free-standing rutile (P42/mnm) SnO2(100) slab with 6 cation layers, ε∥ = -2% (biaxial), no surface passivation by r2SCAN+rVV10 (remark: not checked against measurements) → mean bond length in cation layer 1 (counted from the surface, mean of both faces) 2.035 Å, mean bond length in cation layer 2 (counted from the surface, mean of both faces) 2.052 Å, mean bond length in cation layer 3 (counted from the surface, mean of both faces) 2.052 Å
elementary step CHC(O)O* + O* → CC(O)O* + OH* on Mo(110) by rev-vdW-DF2 (remark: not checked against measurements) → reaction energy (each species adsorbed separately) 0.85 eV
low quartz (SiO2), B_Si-P_Si complex, charge +1, spin 1/2, about C1 symmetry, nucleus: B with 4 O at 1.39 to 1.51 Å, part of the defect, 1.47 Å from the atom with the most spin by r2SCAN on HSE06 geometries → quadrupole coupling eQVzz/h of ¹¹B -1.12 MHz, net spin on the atom (in its Voronoi cell) -0.018 electrons
4H-SiC, vanadium dopant on a Si site, polytype 4H, cubic (k) Si site, charge state +1, N_def = 1E20 cm^-3, direction-averaged, carrier scattering of phonons omitted by r2SCAN + T-matrix and Boltzmann transport (remark: this method missed its lab check on dopants that give free carriers) → lattice thermal conductivity at 300 K (with only the defect's mass change) 307 W/(m K)
fragmentation of surface-bound CH2OH into surface-bound CH2 and OH on the (001) face of beta-Mo2N terminated by molybdenum and nitrogen by harmonic transition-state theory on rev-vdW-DF2 (remark: this method missed its lab check on barriers) → log10 of the backward rate constant in s⁻¹ (300 °C, per site at unit coverages) -1.3
a Si dangling bond (backed by three C) near the interface of Al2O3 on 4H-SiC(0001), 0.8 Å into the 4H-SiC from interface 1, the Si face, (0001), of 4H-SiC against Al2O3, total charge +1, reaction: Si-H → bare Si + H in a nearby bond by DFT (r2SCAN) (remark: one path at one site in one model; the end is hardly a minimum; only H's modes are counted, with one too many at the saddle; the same calculation in HSE06 missed its lab check) → zero-point correction to the forward barrier (with hydrogen) 0.035 eV, zero-point correction to the forward barrier (with deuterium) 0.025 eV, zero-point correction to the reverse barrier (with hydrogen) -0.012 eV, zero-point correction to the reverse barrier (with deuterium) -0.008 eV, zero-point correction to the reaction energy (with hydrogen) 0.047 eV, zero-point correction to the reaction energy (with deuterium) 0.033 eV
gaseous SnMe(NH2), name: amido(methyl)tin by binary-encounter-Bethe (BEB) theory on Hartree-Fock orbitals with an ωB97M-V threshold (remark: not checked against measurements) → peak total electron-impact ionization cross section 10.0 Å², electron energy at the peak of the ionization cross section 64 eV
a-InGaZnO (In:Ga:Zn = 1:1:2), Zn atom (bonded to 4 O at 1.90 to 2.10 Å), pristine, quenched model 1 by HSE06 on r2SCAN geometries (remark: such values missed their lab check; a learned potential made the glass) → quadrupole coupling C_Q of ⁶⁷Zn 22.6 MHz
gas-phase reaction cyclo[CH(CH(CH3)2)CH2CH2CH(CH3)CH2CH2] → cyclo[CH(CH3)CH2CH2CHCH2CH2] + CH3CHCH3 by RPBE//PBE0-D3(BJ) (remark: not checked against measurements) → reaction enthalpy at 298 K 262.0 kJ/mol
cleavage by aqueous HF of the Si-O bond of the SiF2-O unit in cyclic SiF2O(SiH2O) (a model cluster for strained SiO2), 3 added explicit waters, c(etchant) = 1 mol/L, associative path instead of the lowest path located by r2SCAN-D4/SMD//B3LYP-D4 (remark: this method missed its lab check; rough, as a constrained structure stands in for a saddle) → Gibbs energy barrier at 25 °C (largest rise from the reactants or any minimum reached first) 34.8 kJ/mol
amorphous InGaZnO4 of low density (5.24 g/cm³), In atom (with a share of the trapped electrons; neighbours O at 2.15, 2.26 and 2.30 Å; nearest metal In at 2.97 Å; 2.27 Å from the defect) at an O vacancy holding one H (charge -1; as H on metal; the missing O was bonded to 2 In and 2 Zn; nearest metals Zn at 2.1 Å, In at 2.2 Å, In at 2.3 Å, Zn at 2.3 Å and Ga at 3.4 Å) by DFT (r2SCAN) (remark: a learned potential made the glass; it may ionize in a larger cell; metals trap two of the electrons, and in HSE06 such forms are almost never as stable as charge +1) → gain of s electrons in the atom's sphere (relative to the same atom without the defect) 0.27
t-Hf0.5Zr0.5O2 (space group P42/nmc) co-doped with 6.25% La and 6.25% Sc on cation sites plus 3.12% compensating V_O per O site, zero external stress, random alloy modelled by one Hf14Zr14La2Sc2O62 SQS by r2SCAN+rVV10 (remark: this method missed its lab check; the tetragonal cell is distorted, and is tetragonal only on average) → mean static permittivity (at fixed strain) 32.6, lowest principal static permittivity (at fixed strain) 23.0, middle principal static permittivity (at fixed strain) 34.2, highest principal static permittivity (at fixed strain) 40.5
β-Si3N4, Mg_Si-O_N complex, charge 0, spin 1/2, on the N site with 3 Si at a mean 1.74 Å, about C1 symmetry, nucleus: Si with 4 N at 1.72 to 1.74 Å, 1.74 Å from the atom with the most spin, the higher in isotropic coupling's size of 2 such by DD-PBE0 on HSE06 geometries (remark: the isotropic part lacks core polarization) → isotropic ²⁹Si hyperfine coupling a 28.6 MHz, axial ²⁹Si hyperfine coupling b (A∥ = a + 2b) 0.25 MHz
ligand-dissociation step Ir(cyclo[CCHCHCHCH])(CO)2* ⟶ Ir(CO)2* + cyclo[CCHCHCHCH]* at the Ir(111) surface by RPBE//rev-vdW-DF2 → activation barrier from the adsorbed reactant 0.62 eV
dissociative (e,2e) reaction of gas-phase MoBr(CO) leading to neutral Mo(CO) and the Br⁺ ion by B2GP-PLYP-D3(BJ)//ωB97X-D3(BJ) (remark: not checked against measurements) → thermochemical threshold energy at 0 K 16.00 eV
the reaction IrH(PF3)3* → Ir(PF3)3* + H* on Al/Ir-terminated IrAl(110) by harmonic transition-state theory on rev-vdW-DF2 (remark: this method missed its lab check on barriers) → log10 of the forward rate constant in s⁻¹ (200 °C) 12.8, log10 of the forward rate constant in s⁻¹ (300 °C) 12.9, log10 of the forward rate constant in s⁻¹ (400 °C) 12.9, log10 of the backward rate constant in s⁻¹ (300 °C, per site at unit coverages) 10.9
Al-doped SrTiO3 perovskite with 1 Al on Ti sites and 1 interstitial hydrogen per 4 f.u., space group P1, fully optimized lattice, most stable atomic arrangement found by DD-PBE0 on r2SCAN+rVV10 geometries (remark: not checked against measurements) → theoretical band gap 3.38 eV
diamond cubic Si [Fd-3m], point defect Ag_i, ground-state structure at each charge state q by DD-r2SCAN → isotropic principal value of the elastic dipole (positive if it expands the crystal) (charge +1, Fermi level at the valence band top) 8.7 eV
cubic AlSb [F-43m], shear displacement of 1/2[1-10] across the (111) slip plane, shuffle set by LDA on r2SCAN geometries (remark: not checked against measurements) → unstable stacking fault energy (also relaxed sideways) 760 mJ/m²
uncovered Rh(111) surface, reaction H2 → H* + H* (dissociative adsorption), cell cross-section 0.99 nm² parallel to the surface by r2SCAN+rVV10 (remark: this method missed its lab check on barriers; r2SCAN+rVV10's magnetism here may be an artefact) → activation barrier (from the adsorbed state) 0.01 eV, transition-state energy (relative to the separated reactants) -0.63 eV, reverse barrier 0.60 eV
fluorinated MgO(111), with 13.1 bridging F per nm², recoil ejection of MgF from the surface, kick along the outward normal to the group MgF as a whole with ligands that it shared with its neighbours, which has 3 Mg-O, 2 Mg-F and 2 F-Mg bonds to the surface and whose Mg lies 0.96 Å below the highest atom, 0.91 nm² cell at 0 K by DFT (r2SCAN) (remark: not checked against measurements) → frozen-atom removal energy (to take neutral MgF far away with every atom frozen) 11.01 eV
a-InGaZnO (In:Ga:Zn = 4:1:1), 102 O atoms, pristine, quenched model 2 by DFT (r2SCAN) (remark: not checked against measurements; a learned potential made the glass) → mean initial-state O 1s binding-energy shift (of the 14 bonded to 2 In and 1 Ga, relative to the mean of all) -0.02 eV, mean initial-state O 1s binding-energy shift (of the 5 bonded to 2 In, 1 Ga and 1 Zn, relative to the mean of all) 0.06 eV, mean initial-state O 1s binding-energy shift (of the 8 bonded to 2 In and 1 Zn, relative to the mean of all) -0.28 eV, mean initial-state O 1s binding-energy shift (of the 5 bonded to 2 In and 2 Zn, relative to the mean of all) -0.09 eV, mean initial-state O 1s binding-energy shift (of the 9 bonded to 3 In, relative to the mean of all) -0.27 eV, mean initial-state O 1s binding-energy shift (of the 8 bonded to 3 In and 1 Ga, relative to the mean of all) 0.18 eV
the aqueous cleavage of the Si-O bond of Si(OSiH3)2F-OSiH3 (a cluster model of SiO2) by HF2⁻, 3 further explicit waters, etchant at 1 mol/L, associative path by ωB97M-V/SMD//B3LYP-D4 (remark: this method missed its lab check) → Gibbs energy of the reactant complex relative to the separated reactants (25 °C) 19.9 kJ/mol, Gibbs energy of the first transition state relative to the separated reactants (Si-F forms, 25 °C) 36.2 kJ/mol, Gibbs energy of the first intermediate relative to the separated reactants (adduct, 25 °C) 13.1 kJ/mol, Gibbs energy of the second transition state relative to the separated reactants (Si-F forms and 3 H transfers, 25 °C) 44.5 kJ/mol, Gibbs energy of the second intermediate relative to the separated reactants (adduct, 25 °C) 16.6 kJ/mol, Gibbs energy of the third transition state relative to the separated reactants (Si-O breaks, 25 °C) 19.8 kJ/mol
diamond-cubic Ge, C_Ge-V_Ge complex, total magnetic moment 2 μB for q = -2 and 1 μB for q = -3 by HISS (remark: the spin is unsure; such barriers missed their lab check, and real ones can be far lower) → Marcus capture barrier (electron capture at charge -2) 0.02 eV, Marcus capture barrier (hole capture at charge -3) 0.89 eV